Calculated properties

Calculations on VZrS3Te in P3m1 (on the lattice of HfZrS3Te) with HSE06+D3(BJ) yield a magnetic moment of 0.27 Bohr magnetons per atom.

Calculations on VMn$_{2}$ in C2/m, no. 12 with r2SCAN+rVV10 (remark: doubtful) yield a magnetic moment of 1.36 Bohr magnetons per atom.

With LDA, we obtain for HfAgNiCu in Pmmm (on the lattice of HfRhNiCu) a magnetic moment of 0.00 Bohr magnetons per atom.

With HSE, we obtain for YCr$_{2}$Ga$_{2}$C in P4/mmm, no. 123 a magnetic moment of 0.64 Bohr magnetons per atom.